First-principles data

HSE06 run on HfZrGe2O8 (Cm) finished: average Zr-site bond length (6 nearest neighbors) = 2.081 Å
r²SCAN+D3(BJ) run on monoclinic Zr₂TiSe₄Te₂ (C2/m) finished: average Zr-site bond length (6 nearest neighbors) = 2.781 Å
rVV10 run on monoclinic Zr₄Se₃S₅ (Cm) finished: average Zr-site bond length (6 nearest neighbors) = 2.639 Å
r²SCAN run on monoclinic Zr₂V₂CN₃ (Pm) finished: average Zr-site bond length (6 nearest neighbors) = 2.245 Å